Crystal & Symmetry & System & Method & Calculated E_gap [eV] \\
\hline
TiPd2 & I4/mmm & uniaxially strained by +3% along [100] & HSE06 hybrid DFT & 0.00 \\
FeCu3 & I4/mmm & - & HSE03 & 0.00 \\
C12H14N4O6Hg & P-1 & - & PBEsol+D3 & 2.13 \\
Pb3Sn3SSe5 & P3m1 & - & M06-SX & 0.44 \\
Cd2Ga2Sn3 & C2/c & P-1 configuration, 75% heteroatomic pairs & HSE12 & 0.00 \\
BeAg2SnTe3S & P1 & - & rMGGAC & 1.30 \\
Au3GaSbBi & P21/m & lattice fixed to that of Au3InSbBi & r2SCAN meta-GGA & 0.00 \\
NbNi & P4/mmm & - & LAK & 0.00 \\